Compound, Space group, System, Theory, Remark, Effective mass of electrons [m₀], experimental value
SnTeS4, P2/m, applied [100]–[010] shear of +1.5%, HSE06+D3, -, 0.45, -
C10H10Br2CdN6O2, P-1, fixed C10H10Cl2CdN6O2 cell, r²SCAN+D3(BJ), doubtful, 3.73, -
SnCl3Br, Pmn21, -, PBEsol+D3(BJ), -, 0.92, -
LiTaS3, Pnma, +2% (010) biaxial strain, r2SCAN meta-GGA, -, 0.84, -
ordered ZnSe0.25Te0.5S0.25, Cm, +1.6% axial strain along [001] at fixed cross-section, DFT (PBEsol), -, 0.10, -
Pb2NiF6, P-3m1, fixed Ba2NiF6 cell, HSE06 hybrid DFT, -, 0.84, -
Ag3LaGa2O6, C2/m, +1% uniaxial strain along [100], HSE06 hybrid DFT, -, 0.40, -
Si2HCl5, P21/c, "+3.6% uniaxial strain along [001], other dimensions held", rVV10, doubtful, 1.98, -
In4GaBN6, P3, -, DFT (PBEsol), doubtful: the gap is so narrow that the bands may be inverted, 0.06, -
C7H11NO4, P21, P = 1 GPa, r²SCAN+rVV10, doubtful, 3.61, -
AsSeF, P63mc, -, WC, -, 0.17, -
MgGa2SSe3, P1, -, mBJ, -, 0.30, -
IFCl2, P-1, -, HISS+SOC, -, 0.86, -
C18H12N2S2, P-1, -, rVV10, -, 2.94, -
Na2PtS2, Immm, +1.6% axial strain in the [010] direction, WC, doubtful, 0.41, -
GeSi13, Cm, -, GFN1-xTB (tight binding), doubtful, 0.40, -
Cs2SnCl5Br, I4mm, -, r²SCAN+D3(BJ), -, 0.57, -
Pb4CdTe5, I4/mmm, -1% biaxial strain in the (001) plane, DFT (PBEsol), doubtful: the gap is so narrow that the bands may be inverted, 0.15, -
Ca3In2As4, C2/m, -, r2SCAN meta-GGA, -, 0.27, -
ordered Mg0.5Hg0.25Zn0.25S, R3m, -, vdW-DF-cx, -, 0.17, -
MgHg2STe2, Cm, -, HLE16, -, 0.13, -
Se, C2221, -3% axial strain in the [010] direction, HSE06+D3(BJ), -, 0.80, -
NaLiV2S4, P-3m1, -, rVV10, -, 1.03, -
C8H6N2O2Se4, P-1, fixed C8H6N2O2S4 cell, r²SCAN+D3(BJ)-ATM, -, 0.56, -
SrCa4MgS6, C2/m, -, PBEsol+D3, doubtful, 0.41, -
InS, Pnnm, +3% axial strain along [100] at fixed cross-section, GLLB-SC, -, 0.70, "unstrained InS (orthorhombic, Pnnm): electron mass = 0.4 m_e"
ordered In0.5Al0.25Ga0.25Se, P1, +0.8% (010) biaxial strain, DFT (PBEsol), -, 0.18, -
PSeF3, Pmn21, P = 8 GPa, rev-vdW-DF2, -, 0.60, -
Ca4Zr3O10, I4/mmm, -, r²SCAN+rVV10, -, 0.55, -
Pb2Sn2HgS5, Cm, +1.5% (001) biaxial strain, r2SCAN meta-GGA, -, 0.33, -
LiNbRuSi, F-43m, -, r2SCAN meta-GGA, -, 0.31, -
ordered Mg0.75Zn0.25S0.25Te0.75, R3m, -, DFT (PBEsol), -, 0.18, -